When perovskite BaTiO3 with 1 La for Ba and 1 Li for Ba in 8 formula units (lowest arrangement found, stress-free, space group P4mm, pseudocubic axes a ≤ b ≤ c, single domain at 0 K and fixed strain) is calculated with r²SCAN+rVV10 with PBEsol's Born charges and ε∞ (remark: this method missed its lab check; the cell is polar, so this may be a frozen ferroelectric's response), the differential permittivity along b averaged over fields from −1 to +1 MV/cm is 187, the induced dielectric polarization P<sub>ind</sub> (E ∥ b, 1 MV/cm) is 16.47 μC/cm2 and the stored energy density U under an electric field of 1 MV/cm along b is 5.06 J/cm³.

We ran r²SCAN+rVV10 on the ligand transfer F* + AlCl(CH3)2 → CH3* + AlFCl(CH3), which hands CH3 to a top In atom (originally bonded to 6 F; already with 1 CH3 in place of as many F) on InF<sub>3</sub>(01-12) facet (surface area of 1.17 nm² per cell) (remark: this method missed its lab check on barriers; a higher saddle may lie on the way; a lower path may exist; the barrier may be largely the molecule's release from another site) and found that its intrinsic activation energy (relative to the adsorbed reactant) is 2.23 eV and its TS energy relative to separated reactants is -0.22 eV.

When a Si<sub>Hf</sub>-Sn<sub>Hf</sub> pair in monoclinic hafnium dioxide [P2<sub>1</sub>/c, #14] (charge -1, spin 1/2, about C1 symmetry, nucleus: O with 3 Hf at 2.14 to 2.27 Å and 1 Sn at 2.33 Å, 2.33 Å from the atom with the most spin) is calculated with HSE06 (remark: this charge is never the stable one), the oxygen-17 hyperfine interaction tensor eigenvalue closest to zero is -58.4 MHz, the ¹⁷O A-tensor eigenvalue of intermediate magnitude is -58.5 MHz, the principal component of A(¹⁷O) with the largest absolute value is -100 MHz and the core-polarization contribution to the ¹⁷O isotropic hyperfine coupling constant is 10.8 MHz.

We ran harmonic transition-state theory on optB88-vdW//rev-vdW-DF2 on Co(CO)<sub>4</sub>* → Co(CO)<sub>3</sub>* + CO* on CH<sub>3</sub>-precovered (5.1 nm⁻²) Co/Si-terminated CoSi(100) (in-plane cell area 1.17 nm²) (remark: the same calculation in rev-vdW-DF2 missed its lab check on clean surfaces' barriers; a pose with a barely broken bond is lower; an adsorbed state may be short-lived; it may split as it lands; the barrier may be too low, as DFT didn't follow the whole path; no saddle was found on the path; may be too fast, as any rise to the separated fragments isn't counted) and found that its 200 °C forward rate constant, log10(k/s⁻¹) is 11.5, its 300 °C forward rate constant, log10(k/s⁻¹) is 11.8 and its 400 °C forward rate constant, log10(k/s⁻¹) is 12.0.

We ran HSE06 on r²SCAN geometries on a single interstitial Mg atom in a-WO<sub>3</sub> (in charge state +2, E<sub>F</sub> = (E<sub>VBM</sub> + E<sub>CBM</sub>)/2, averaged over the most favourable site per cell) (remark: not checked against measurements; a learned potential made the glass) and found that its E<sub>sol</sub> (ref. free Mg atom) is -8.85 eV.

We ran HSE06-D3(BJ)//r²SCAN+rVV10 on the ligand transfer F* + Al(C2H5)3 → C2H5* + AlF(C2H5)2, which hands C2H5 to a top Zn atom (originally bonded to 4 F and 1 O) on fluorinated wurtzite ZnO(10-10), with 11.9 F per nm² (1.34 nm² cell) (remark: r2SCAN+rVV10 missed its lab check on barriers; a higher saddle may lie on the way; a lower path may exist; a more strongly bound state lies off this path; its electronic state is in doubt; the surface is metastable, as it has a lower form) and found that its largest cumulative energy rise from any state to a later one on the reaction and desorption pathway is 1.71 eV.

We ran DD-PBE0 on HSE06 geometries on a Mg<sub>In</sub>-Mo<sub>In</sub> pair in c-indium sesquioxide (charge +1, spin 1/2, on the In site with 6 O at a mean 2.18 Å and the In site with 6 O at a mean 2.19 Å, about C1 symmetry, nucleus: O with 1 Mo at 1.94 Å and 3 In at 2.29 to 2.32 Å, 1.94 Å from the atom with the most spin) and found that its isotropic hyperfine parameter a for ¹⁷O is -3.66 MHz, its A<sub>dip</sub>(¹⁷O) (A∥ = A<sub>iso</sub> + 2A_dip) is -7.34 MHz, its nuclear quadrupole coupling constant of ¹⁷O is 2.75 MHz and its net spin within the atom's Voronoi cell is 0.047 electrons.

When the splitting of the silicon–nitrogen bond of SiF<sub>2</sub>-NH in the SiF<sub>2</sub>NH(SiH<sub>2</sub>NH)<sub>3</sub> ring, a molecular model of silicon nitride, on reaction with HF<sub>2</sub>⁻ in water (3 added explicit waters, c(etchant) = 1 mol/L, along the associative path) is calculated with r²SCAN-D4/SMD//B3LYP-D4 (remark: this method missed its lab check; the change with temperature is unreliable; ωB97M-V's Si-N barriers are far below those from measured etch rates), the lg(k/s⁻¹) per bond from Eyring theory at 80 °C and c(etchant) = 1 mol/L is 7.1.